Simulation summary

Crystal, Symmetry, System, Method, Remark, Result
α-gallium nitride, -, "Na incorporated on the Ga sublattice (NaGa), charge +1, 3 unpaired electrons, no free-carrier scattering, 1e20 defects/cm³", HSE06 (partly with r2SCAN force constants) + T-matrix and Boltzmann transport, "the same calculation in r2SCAN missed its lab check on dopants that give free carriers; the defect's scattering is probably a little low; leaves out scattering by the defect's spin or reorientation; the change in the bonds probably reaches beyond the atoms calculated; from a small supercell, whose images affect the defect strongly", κ_lat perpendicular to c at room temperature 85.0 W/m-K; κ_L ∥ c at room temperature 83.7 W/m-K
an As vacancy near the interface of pseudomorphic In0.5Al0.5As on In0.5Ga0.5As(001), -, "6.6 Å into the In0.5Ga0.5As from interface 1, at a site bonded to 2 Ga + 2 In, Fermi level at the VBM of In0.5Ga0.5As, against grey As", DFT (r2SCAN), one site in one model; the defect moves or rebonds away from this site; not converged with the cell's size; not checked against measurements, E_form(q = -3) 4.86 eV
InP, F-43m, "ordered alloy with As on 1 of 8 P sites, neutral In8P7As cell of symmetry F-43m, in shear on (111) along [11-2], other stresses relaxed", DFT (r2SCAN), -, strain normal to the shear plane at 42% shear strain -2.4 %; strain normal to the shear plane at 45.5% shear strain -2.8 %
hafnium oxide, -, "Hf recoil, monoclinic baddeleyite structure, axes a < b < c, β = 99°, bonded to 7 O, 192-atom cell at 0 K, kicked along [-1 0.71 -0.52], 22° from pointing at a bonded neighbour, on a line that passes 0.8 Å from the O atom 4.9 Å ahead, one trajectory after a recoil of 32.6 eV", PBEsol on r2SCAN geometries, not checked against measurements, total formation energy of the relaxed residual defects 4.76 eV
Mo5Si3, I4/mcm, "W5Si3-type structure, in tension along [100], other stresses relaxed", DFT (r2SCAN), not checked against measurements, engineering strain corresponding to the ideal tensile strength 17.5 %
orthorhombic rhodium silicide, Pnma, Mn interstitial (Mn(i)), optB86b-vdW on r2SCAN geometries, -, magnetic moment on the Mn atom 1.60 Bohr magnetons
otherwise clean Si(001)-2×1 with rebonded SB steps, -, "reaction BH2* → BH* + H* (decomposition of an adsorbed fragment; the group's H moves to a surface Si atom that is three or more bonds from its site, and its B atom bonds to a surface Si atom that is two bonds from its site) at two neighbouring rebonded atoms at a step's foot (Si-BH2 and Si-H), 4.73 nm² cell", transition-state theory on RPBE//r2SCAN+rVV10, "r2SCAN+rVV10 missed its lab check on barriers; a bare dimer is flat rather than buckled in some state; a spin crossing wasn't calculated; its electronic state is in doubt; the steps were kept buckled, though a level form with spins is lower in some methods; the surface rearranged as it relaxed", "log₁₀ of the first-order rate constant for barrier crossing at 400 °C, in s⁻¹ -3.0; log₁₀ of the first-order rate constant for barrier crossing at 600 °C, in s⁻¹ 0.8; log₁₀ of the first-order rate constant for barrier crossing at 800 °C, in s⁻¹ 3.2; log₁₀ of the first-order rate constant for barrier crossing at 1000 °C, in s⁻¹ 4.8"
hydroxylated (101) face of α-cristobalite SiO2 with 4.9 OH nm⁻² present as single silanols, -, "gain peak (mostly the bend of OH bonded to Si) in the infrared difference spectrum (after less before, reacting groups only, field normal to the surface, 20 cm-1 line width) of the step O-H* + Hf(NEt2)4 → O-Hf(NEt2)3* + HNEt2, 1.6 nm² cell", r2SCAN+rVV10, not checked against measurements; the product may have lower forms, "increase in I_IR per cell, reported as one line of the same peak amplitude 17 km/mol"
4H-silicon carbide, -, "Cl–Ti complex (ClC–TiSi), 4H polytype, charge +1, spin 1, on the quasi-cubic site of C and the quasi-cubic site of Si, about Cs symmetry, nucleus: Si with 3 C at 1.83 to 1.84 Å and 2 Si at 2.61 to 2.62 Å, 4.14 Å from the atom with the most spin", hybrid DFT (HSE06), the ground state is unsure; the isotropic part lacks core polarization, smallest-magnitude principal value of the ²⁹Si hyperfine tensor -37.9 MHz; middle principal silicon-29 HFC value by magnitude -38.1 MHz; largest-magnitude principal component of A(²⁹Si) -118 MHz
substitutional Mn on the Al sublattice at the Al3Sc(111)/Si-terminated 3C-SiC(111) coincidence interface, -, "one solute atom per 1.16 nm², matched at 4:13 surface cells, rotated by 13.9°, SiC strained by 4.1% and 4.1%", DFT (PBEsol), "the same calculation in r2SCAN missed its lab check; an idealized interface, with no sites tried inside the SiC; the conductor would break within itself first", "ΔW_sep per solute atom (Rice-Wang), solute on the Al3Sc fracture surface, negative for embrittlement 0.63 eV"
"interfacial In dangling bond backed by two P and one O, with F added, in HfO2 on In-terminated InP(001)", -, "1.0 Å into the InP from interface 2, the lower cation-terminated (001) face of InP against HfO2", DFT (r2SCAN), "one site in one model; the site was built around H, so may be tight; a lower structure may be missing; not checked against measurements", "fluorine binding energy referenced to the isolated atom (Fermi energy at the center of the InP bandgap, positive if favorable) 4.15 eV; F binding energy E_b (free-atom reference, positive if bound, E_F at the InP CBM) 4.65 eV"
Co(CH2CHCH2)(CO)3* → Co(CO)3* + CH2CHCH2* step on a mixed Co/Si-terminated CoSi(100) slab carrying 5.1 co-adsorbed I per nm², -, 1.56 nm² cell, r2SCAN+rVV10//rev-vdW-DF2, the same calculation in rev-vdW-DF2 missed its lab check on clean surfaces' barriers; any barrier to entering the layer is left out; the slab's lower magnetic state isn't used, "apparent activation barrier, referenced to the gas-phase reactant 0.39 eV"
splitting of Al(CH3)3Cl* into co-products Al(CH3)2Cl* and CH3* on the (0001) face of ruthenium, -, -, RPBE//rev-vdW-DF2, a bond is so stretched that an adsorbate may be little more than its pieces, energy barrier for the surface reaction from the adsorbed initial state 0.17 eV
hafnon (hafnium silicate), -, "N–Si complex (NO–SiHf), charge +1, atom: Si with 5 O at 1.82 to 1.93 Å, 1 N at 1.86 Å and 1 Si at 2.63 Å, part of the defect", r2SCAN ΔSCF, such values missed their lab check; the frozen core may make Si's shifts 10 to 20% too large, Si 2p binding energy shift with respect to the pristine bulk 2.06 eV; initial-state Si 2p binding-energy shift with respect to the pristine crystal 2.44 eV; screening contribution to the Si 2p binding-energy shift with respect to the pristine crystal -0.38 eV
amorphous phase of InGaZnO4 (3 K/ps quench), -, "O atom (bonded to 1 In, 1 Ga and 1 Zn at 1.82 to 2.15 Å), defect-free, quenched sample 6", r2SCAN with semicore states, such values missed their lab check; a learned potential made the glass, C_Q(¹⁷O) 3.41 MHz
amorphous In-Ga-Zn oxide (In:Ga:Zn = 5:1:3), -, "O atom (bonded to 1 In and 2 Ga at 1.85 to 2.12 Å), defect-free, quenched sample 5", LAK on r2SCAN geometries, such values missed their lab check; a learned potential made the glass, C_Q(¹⁷O) 4.96 MHz
H interstitial in 1:2:4 (Al:Sn:Zn) amorphous Al-Sn-Zn oxide, -, "charge -1, with H bonded to Sn at 1.71 Å, and 2.28 Å from the nearest O", DFT (r2SCAN), a learned potential made the glass; this method's wavenumbers just missed their lab check, highest-frequency H vibrational mode (harmonic) 1954 cm⁻¹; Bader charge on H -0.34 e
cubic trimolybdenum silicide, Pm-3n, "Cr diffusion by exchange with a vacancy, on Mo's site, paired with a vacancy of Mo", optB86b-vdW on r2SCAN geometries, not checked against measurements; activation energies built on it missed their lab check, "migration barrier in all three dimensions 2.56 eV; E_saddle,max (solute hops) − E_min (solute–vacancy pair) 2.56 eV"
amorphous oxide of In and Zn in the atomic ratio 1:5, -, "O atom (neighbours Zn at 1.89 Å (which has 3 O), Zn at 1.95 Å (4 O), Zn at 2.10 Å (5 O), In at 2.19 Å (5 O)), defect-free, quenched sample 6, 1 eV broadening, energy scale calibrated to ZnO's measured peak", LAK with a full core hole on r2SCAN geometries, such values missed their lab check; a learned potential made the glass, "O K-edge absorption onset at a cross section of 0.25 Mb 531.77 eV; O K-edge absorption centroid position in the 528–548 eV window 538.57 eV; O K-edge XANES peak energy (peak 1 of 4) 533.4 eV; energy of the 2nd of 4 maxima in the oxygen K-edge X-ray absorption spectrum 534.9 eV; energy of the 3rd of 4 peaks in the O K-edge XAS spectrum 537.5 eV; E_peak (O K-edge XAS, peak 4 of 4) 540.9 eV"
Rh(111) surface under thermal ALD of Rh with [RhCl(CO)2]2 and CH3CH(CH3)OH supplied in turn, -, "doses: 10 Pa for 2 s then 100 Pa for 10 s, with 5 s purges", a mean-field microkinetic model on rev-vdW-DF2 (worse than guessing on published processes), "this model missed its lab check; the model has no sink for the precursor's carbon, so any that stays limits growth; no growth of Rh; that may be false, as this functional puts deposition too far uphill", "net GPC (Rh, 200 °C) 0.013 atoms/nm²"
gaseous InCl(OH)2, -, name: chlorodihydroxoindium, binary-encounter-Bethe (BEB) theory on G0W0 levels//ωB97X-D3(BJ), this method missed its lab check, maximum total electron ionization cross section σ_max 11.3 Å²
clean (110) surface of rutile-phase SnO2 following HF adsorption to a coverage of 2.3 molecules/nm², -, 1.29 nm² cell, r2SCAN+rVV10, sensitive to the slab's thickness, "vacuum level shift relative to the unmodified surface, referenced to the electrostatic potential deep in the slab 0.11 eV"
the aqueous cleavage of the Si-N bond of Si(NHSiH3)(NH2)2-NH2 (a cluster model of silicon nitride) by two HF, -, "3 further explicit waters, etchant at 1 mol/L, its parts already together, associative path", LC-ωPBE-D3(BJ)/SMD//B3LYP-D4, this method missed its lab check, "G(TS3) − ΣG(isolated reactants) for Si–O bond making with H transfer at 25 °C -38.9 kJ mol⁻¹; G(INT4, adduct) − G(separated reactants) at 25 °C -67.9 kJ mol⁻¹; Gibbs free energy of the fifth intermediate (adduct) relative to the separated reactants at 25 °C -60.6 kJ mol⁻¹; Gibbs free energy of the fourth transition state (H transfer) relative to the separated reactants at 25 °C -52.8 kJ mol⁻¹; relative Gibbs energy of adduct IM6 at 25 °C (separated reactants = 0) -123.9 kJ mol⁻¹; Gibbs energy at 25 °C of the fifth transition state, in which the silicon–nitrogen bond breaks, measured from the separate reactants -84.1 kJ mol⁻¹"
"AlN(0001), with NH2 on three in four of the top Al atoms and NH3 on the rest", -, "F atom (no bond to the surface; accepting 3 H bonds from N) of reacted hexafluorobutadiene (split into C4HF5 (with H from the slab, on N) and F (with no bond to the surface)), coverage 1.00 per nm²", HSE06 ΔSCF on r2SCAN+rVV10 geometries, not checked against measurements; the slab has an unscreened polarization field; other products may be lower, "F 1s CLS relative to the F atom bonded to C in gas-phase C4F6, d(F–C) 1.35 Å -7.61 eV"
amorphous In-Ga-Zn-O (In:Ga:Zn = 10:1:1), -, "O atom (bonded to 4 In; 2.66 Å from the defect) at an O vacancy with one H 2.6 Å away (charge -1; as H on metal; the missing O was bonded to 3 In; the metals nearest to the vacant site are In at 1.9 Å, In at 2.2 Å, In at 2.3 Å, In at 2.9 Å and Zn at 3.2 Å)", DFT (r2SCAN), "not checked against measurements; a learned potential made the glass; it may ionize in a larger cell; metals trap two of the electrons, and in HSE06 such forms are almost never as stable as charge +1; without the cell's charged background, about 0.2 eV higher per unit of positive charge; with the core hole its sign may differ", "O 1s binding energy shift in the initial-state approximation, relative to the O mean in the pristine film 0.15 eV; initial-state O 1s core-level shift (CLS) from the same atom's binding energy in the pristine structure -0.03 eV"
Ti2AlC, P63/mmc, interstitial Ni, RPBE on r2SCAN geometries, not checked against measurements, "dissolution energy of Ni, referenced to bulk Ni 0.00 eV"
amorphous Ga-Zn oxide (Ga:Zn = 1:5), -, "Zn atom (with a share of the trapped electrons; neighbours O at 2.02, 2.05 and 2.19 Å; nearest metal Zn at 2.45 Å; 3.25 Å from the defect) at an O vacancy holding one H (charge -1; as H on metal; the missing O was bonded to 2 Ga and 1 Zn; nearest metals Ga at 1.6 Å, Zn at 2.0 Å, Ga at 2.9 Å, Zn at 3.0 Å and Zn at 3.3 Å)", r2SCAN ΔSCF, "not checked against measurements; a learned potential made the glass; metals trap two of the electrons, and in HSE06 such forms are almost never as stable as charge +1; without the cell's charged background, about 0.2 eV higher per unit of positive charge", zinc 2p core-level binding energy minus its mean value in the film without defects -0.02 eV
the reaction Ir(MeCp)(cod)* → Ir(cod)* + (MeCp)* on Ir(100), -, "cod: 1,5-cyclooctadiene", harmonic transition-state theory on rev-vdW-DF2, "this method missed its lab check on barriers; the path may rise further; only an estimate, as no saddle converged", "200 °C forward rate constant, log10(k/s⁻¹) 11.5; 300 °C forward rate constant, log10(k/s⁻¹) 11.7; 400 °C forward rate constant, log10(k/s⁻¹) 11.8; log10 of the reverse reaction rate per site in s⁻¹ at unit coverages and 300 °C -23.8; log10 of the reactive sticking coefficient at 300 °C 0.0"
B-Nb2O5, C2/c, "interstitial Pt, with the pure elements as reservoirs", r2SCAN with HSE06 band edges, a lower state may be missing; an unsure finite-size correction; not checked against measurements, midgap formation energy 0.58 eV; favored charge state for the Fermi level at the gap center 4 e
pristine Al(111), -, "surface Al atom (bonded to 6 Al, and to F of the adsorbate; 0.3 Å above the adsorbate-free surface's top heavy atom; one of 2 alike) beside the adsorbed product of the step WF6 → WF5* + F*, coverage 0.91 per nm²", r2SCAN on r2SCAN+rVV10 geometries, the product may have lower forms, ground-state q_Bader(Al) 0.90 e; Bader charge of Al with the core hole (hole charge included) -0.32 e
clean AlAs(001)-c(4×4)β, -, "reaction H2(g) → H* + H* (dissociative adsorption) at the two atoms of one dimer (bare As and bare As), the dimer is the middle one of its block, 1.28 nm² cell", r2SCAN+rVV10, not checked against measurements; other bonds change too, ΔE_rxn from the separated reactants to the product 1.16 eV
"H2(ads) → 2 H(ads) on Si-terminated NiSi2(111), Cl precoverage 7.8 nm⁻²", -, 1.15 nm² cell, harmonic transition-state theory on optB88-vdW//rev-vdW-DF2, "the same calculation in rev-vdW-DF2 missed its lab check on clean surfaces' barriers; a stray imaginary mode, so a lower structure may lie near; DFT didn't follow the whole path", "200 °C forward rate constant, log10(k/s⁻¹) -1.7; 300 °C forward rate constant, log10(k/s⁻¹) 0.5; 400 °C forward rate constant, log10(k/s⁻¹) 2.1; log10 of the reverse reaction rate per site in s⁻¹ at unit coverages and 300 °C 7.9; log10 of the unblocked reaction probability per gas-surface encounter at 300 °C (no blocking by the layer) -10.8"